hydroxylated wz-ZnO(0001) with 5.6 bridging OH per nm², reaction OH* + MeOH → OMe* + H2O (surface group's replacement), 1.08 nm² surface cell
functional: r2SCAN+rVV10
remark: the polar slab has an unscreened field; the saddle may be that of another motion
Bader charge of the reacting H atom at the transition state: 0.64 e

hexagonal La2O3(0001) with no adsorbates, etch step *OH + *OH → *O + H2O(g) (H2O forming from OH and a neighbouring OH; once the site has reacted with 2 HBr), 1.20 nm² surface cell
functional: r2SCAN+rVV10
remark: charges from the smooth valence density
Bader charge of the reacting H atom at the transition state: 0.64 e

hydroxylated monoclinic ZrO2(-111), with 4.5 bridging OH per nm², reaction O-H* + Zr(OMe)4 → O-Zr(OMe)3* + MeOH (first ligand exchange), 1.33 nm² cell
functional: r2SCAN+rVV10
remark: charges from the smooth valence density
Bader charge on the reacting H atom in the transition state: 0.63 e
Bader charge on the reacting Zr atom in the transition state: 2.63 e